{"compound": "monoclinic CoNiGeSi", "space_group": "P2₁", "system": "(1 0 0) surface plane, 4.6 Å thick film", "method": "WC", "remark": "doubtful: it includes the strain energy of another functional's geometry", "surface energy [J/m2]": 1.34}
{"compound": "tetragonal Li₂MnCoAs₂", "space_group": "P4̄m2", "system": "(0 0 1) surface plane, 6.2 Å thick film", "method": "DFT-PBE", "remark": "doubtful", "mean distance to the nearest neighbour [Å]": 2.527, "distance between the film's outermost nuclei [Å]": 3.980, "shortest distance between two atoms [Å]": 2.417}
{"compound": "monoclinic NiPtO₄", "space_group": "P2/m", "method": "rev-vdW-DF2", "density [g/cm³]": 8.087, "mean distance to the nearest neighbour [Å]": 1.926, "mean distance from Ni to its 6 nearest neighbours [Å]": 1.915, "mean distance from Pt to its 6 nearest neighbours [Å]": 2.022}
{"compound": "monoclinic B₆N₅P", "space_group": "Cm", "system": "C_N defect (site 3 of 5), 1 in every 15 substituted", "method": "DFT-PBE", "remark": "doubtful", "substitution energy [eV]": 1.07}
{"compound": "zinc-blende CdTe", "space_group": "F4̄3m", "system": "(1 1 0) surface plane, 11.4 Å thick film", "method": "DFT-PBEsol", "electron affinity [eV]": 3.96, "lab value": "CdTe (zinc blende, F-43m): electron affinity 4.28 eV (300 K)"}
{"compound": "orthorhombic AlSb", "space_group": "Cmc2₁", "system": "neutral V_Sb defect, biaxially strained by +1.2% in the (112̄0) plane, cell of 32 atoms", "method": "DFT-PBEsol", "net spin moment of the cell [μB]": 0.977, "largest spin moment on one atom [μB]": 0.450}
{"compound": "orthorhombic CoAs", "space_group": "Pnma", "system": "(0 0 1) surface plane, 8.8 Å thick film", "method": "DFT-PBE", "work function [eV]": 4.86}
{"compound": "rhombohedral Li₃CaMnN₃", "space_group": "R3̄", "system": "Sb_Ca defect, 1 in every 4 substituted", "method": "PET-OMat-S+D3(BJ) (machine-learned potential)", "substitution energy [eV]": 3.72}